[HSE06 hybrid DFT] BN [F4̄3m], vacancy-beryllium pair (V_N–Be_B), charge -1, spin 1/2, about Cs symmetry, nucleus: B with 3 N at 1.54 to 1.57 Å, with the most spin (remark: in a test radical the isotropic part was over 25% off the all-electron value): isotropic ¹¹B hyperfine coupling constant = 293 MHz, ¹¹B anisotropic hyperfine constant b (A∥ = a + 2b) = 36.5 MHz
[PBEsol on HSE06 geometries] HfZrO4 [Pc], Ta on Hf's site next to interstitial H, polar orthorhombic phase, Hf and Zr in alternate (001) planes, charge -1, spin 1/2, about C1 symmetry: combined contribution of all hydrogen atoms to the net spin magnetisation = 0.05 electrons, combined contribution of all hafnium atoms to the net spin magnetisation = 0.06 electrons, combined contribution of all oxygen atoms to the net spin magnetisation = 0.25 electrons, combined contribution of all tantalum atoms to the net spin magnetisation = 0.55 electrons, combined contribution of all zirconium atoms to the net spin magnetisation = 0.09 electrons
[HSE06 ΔSCF on r2SCAN+rVV10 geometries] hydroxyl-covered β-Ga₂O₃(010) slab with 5.8 terminal and 5.8 bridging OH per nm² of surface, C atom (in C6H18N3Zr; bonded to 3 H and N; one of 6 alike) of the adsorbed product of the step O-H* + Zr(NMe2)4 → O-Zr(NMe2)3* + HNMe2, coverage 0.73 per nm² (remark: not checked against measurements; the product may have lower forms): C 1s chemical shift relative to C bonded to 3 H and N in gaseous tetrakis(dimethylamido)zirconium, averaged over 8 such atoms = -0.75 eV
[HSE06 ΔSCF on r2SCAN geometries] amorphous oxide with a metal composition of In:Ga:Zn = 3:2:1, O atom (of a hydroxyl; neighbours Ga at 1.90 Å (which has 5 O), Zn at 1.95 Å (4 O), In at 2.65 Å (6 O); H at 1.002 Å; 1.0 Å from the defect) at interstitial H (charge -1; as a hydroxyl; nearest metals Ga at 2.4 Å, Ga at 2.5 Å, Zn at 2.5 Å, In at 2.7 Å and In at 2.7 Å) (remark: a learned potential made the glass; it may ionize in a larger cell; metals trap two of the electrons, and in HSE06 such forms are almost never as stable as charge +1; without the cell's charged background, about 0.2 eV higher per unit of positive charge): O 1s XPS binding energy shift vs. the mean over O atoms in the defect-free film = 0.37 eV